With r2SCAN, we obtain for Al₃ZnSc₄ in R3̄m, #166 an RMS Fermi velocity v_F,rms of 4.52 10⁵ m/s, a plasma frequency for light polarized along a of 3.51 eV, a b-axis plasma energy ħω_p of 3.51 eV and a c-axis plasma frequency of 3.42 eV.
With r2SCAN, we obtain for Rh₆VTi₅ in Immm, #71 an RMS Fermi velocity v_F,rms of 2.68 10⁵ m/s, a plasma frequency for light polarized along a of 2.63 eV, a b-axis plasma energy ħω_p of 3.20 eV and a c-axis plasma frequency of 2.38 eV.
With r2SCAN, we obtain for Ir₂Si in Pnma, #62 an RMS Fermi velocity v_F,rms of 3.45 10⁵ m/s, a plasma frequency for light polarized along a of 3.43 eV, a b-axis plasma energy ħω_p of 3.35 eV and a c-axis plasma frequency of 2.72 eV.
With r2SCAN, we obtain for gamma′-AlNi₃ an RMS Fermi velocity v_F,rms of 4.17 10⁵ m/s, a plasma frequency for light polarized along a of 4.49 eV, a b-axis plasma energy ħω_p of 4.49 eV and a c-axis plasma frequency of 4.49 eV.